{"formula": "4H-silicon carbide", "case": "initial symmetry P63mc", "xc": "DFT (r2SCAN)", "energy difference ΔE with respect to the P3m1 phase [meV/atom]": -0.12}